Hf3TiFe8 (R3m), under biaxial strain of +1.5% in the (10-10) plane by PET-OMat-S (machine-learned potential) => total energy per atom referenced to zero strain 4.339 meV per atom, mean in-plane stress (negative in compression) 3.433 GPa
Ta3Nb7 (C2/m), under biaxial strain of +0.5% in the (010) plane by PET-MAD-S 1.6 (machine-learned potential) => total energy per atom referenced to zero strain 0.255 meV per atom, mean in-plane stress (negative in compression) 0.459 GPa
La4Ag2PbGa (R-3m), +2.4% uniaxial deformation along [11-20] by MACE-MPA-0 (machine-learned potential) => total energy per atom referenced to zero strain 2.369 meV per atom, longitudinal stress in uniaxial tension (+) or compression (−) 1.116 GPa
ZrTiSe2S2 (P2/m), under biaxial strain of +0.75% in the (100) plane by r²SCAN+D3(BJ) => total energy per atom referenced to zero strain 1.083 meV per atom, mean in-plane stress (negative in compression) 1.155 GPa
LaIrSbO6 (P312), under biaxial strain of -3% in the (0001) plane by MACE-MPA-0 (machine-learned potential) => total energy per atom referenced to zero strain 15.51 meV per atom, mean in-plane stress (negative in compression) -5.963 GPa
Cd4SeTeS2 (Amm2), under biaxial strain of +1.6% in the (100) plane, other dimensions fixed by PET-OMat-S+D3(BJ) (machine-learned potential) => total energy per atom referenced to zero strain 4.974 meV per atom, mean in-plane stress (negative in compression) 1.691 GPa
SnCd3Se4 (I4/mmm), under biaxial strain of -3% in the (001) plane by r2SCAN (remark: doubtful) => total energy per atom referenced to zero strain 19.62 meV per atom
In7NAs6 (R3m), +1.6% biaxial strain in the (0001) plane by MACE-MPA-0 (machine-learned potential) => total energy per atom referenced to zero strain 4.625 meV per atom, mean in-plane stress (negative in compression) 1.647 GPa
Hf5Zn3 (P4/mmm), -3% biaxial strain in the (001) plane, other dimensions held by MACE-MPA-0 (machine-learned potential) => total energy per atom referenced to zero strain 26.77 meV per atom, mean in-plane stress (negative in compression) -7.824 GPa
RhNi4 (I4/mmm), under biaxial strain of -1% in the (001) plane by SevenNet-l3i5 (machine-learned potential) => total energy per atom referenced to zero strain 1.104 meV per atom, mean in-plane stress (negative in compression) -1.577 GPa
InGaO3 (Cmc2_1), under biaxial strain of -1% in the (010) plane by SevenNet-l3i5+D3(BJ) (machine-learned potential) => total energy per atom referenced to zero strain 1.903 meV per atom, mean in-plane stress (negative in compression) -2.389 GPa
HfTaV2C4 (C2/m), +3% uniaxial strain along [100] by r2SCAN => total energy per atom referenced to zero strain 13.88 meV per atom, longitudinal stress in uniaxial tension (+) or compression (−) 14.49 GPa
U2RuGa8 (P4/mmm), +2.4% uniaxial deformation along [001] by PET-OMat-S (machine-learned potential) (remark: not the ground state) => total energy per atom referenced to zero strain 3.716 meV per atom, longitudinal stress in uniaxial tension (+) or compression (−) 2.526 GPa
Ba2HfSTe2Se (Immm), +1.6% biaxial strain in the (010) plane, other dimensions held by r2SCAN => total energy per atom referenced to zero strain 5.344 meV per atom, mean in-plane stress (negative in compression) 1.650 GPa
Ga7AlAs2Sb6 (Pm), under biaxial strain of +2.4% in the (001) plane by r2SCAN => total energy per atom referenced to zero strain 8.235 meV per atom, mean in-plane stress (negative in compression) 2.009 GPa
Cd5S3Se2 (Immm), +2.25% [001]/[100] shear strain by r2SCAN => total energy per atom referenced to zero strain 1.354 meV per atom, tangential stress 0.898 GPa